Simulation summary

scrutinyite (PbO2), neutral H interstitial defect, 24-atom cell, Pb-rich | PBE (remark: doubtful: it includes the strain energy of another functional's geometry) | formation energy: -1.2 eV
Li4PdCdIn2 [R3m] | PBE | DOS near EF (about ±0.4 eV): 0.341 states/eV per atom
MoTaSe4, two-dimensional crystal | r²SCAN+rVV10 | work function: 5.6 eV
WMoVTaO11 [No. 160] | r²SCAN+rVV10 (remark: doubtful: it includes the strain energy of another functional's geometry) | mixing enthalpy with respect to R3m TaVMo2O11 and R3m TaVW2O11: 0.081 meV atom⁻¹
alpha-quartz GeO2(10-11) surface, 10.5 Å film | PBEsol | E_vac − E_CBM: 6.7 eV
C15 PbAu2, Bi replacing Pb, 1 in 8 | PBE | theoretical HOMO-LUMO energy gap ΔEHL: 0.000 eV
PtPd2NiGe4 [Pm] | LAK (remark: doubtful: it includes the strain energy of another functional's geometry) | heat of formation: -0.3 eV/atom
Zn3CdP8 [C222] | PBE+D3 | heat of formation: -0.2 eV/atom
Si2CSn [No. 31] | PBE | cell volume per atom: 18 Å³/atom
TiN [I4/mmm], under -0.75% of biaxial strain in the (001) plane | LAK | DOS near EF (about ±0.4 eV): 0.398 states/eV per atom
ordered Si0.5Ge0.25Sn0.25 [No. 115], under +2% of biaxial strain in the (001) plane | PBEsol | a-axis lattice constant: 4.156 Å | c-axis lattice parameter: 5.695 Å
ordered Hf0.5Zr0.5W2 [No. 216], neutral vacant Hf site, 24-atom cell, from the pure elements | PBE | formation energy: 6.3 eV